At the PBEsol level, Al2 As1 P1 [P4/mmm] shows an energy of mixing from AlAs and AlP in the Fm-3m structure of 19.22 meV/atom.